DFT results

Calculations on an ordered monolayer of the sulfonic acid C12H26O3S (R-SO3H → RSO3* + H*, R = dodecyl, H* on a surface anion) on clean rutile SnO₂(110) slab (4.66 molecules per nm², 2 per cell) with BEEF-vdW on rev-vdW-DF2 geometries (remark: this kind of calculation missed its lab check; sensitive to the slab's thickness; such changes were mostly too negative; not every molecule is bonded to the surface) yield a change in work function on coating (the step in the vacuum level, with no band bending) of -1.14 eV.
With r²SCAN+rVV10 on rev-vdW-DF2 geometries, we obtain for an ordered monolayer of the sulfonic acid C4H10O3S (R-SO3H → RSO3* + H*, R = butyl, H* on a surface anion) on bare AlN(101̄0) surface (3.24 molecules per nm², 1 per cell) (remark: this kind of calculation missed its lab check; such changes were mostly too negative) a change in work function on coating (the step in the vacuum level, with no band bending) of -0.68 eV.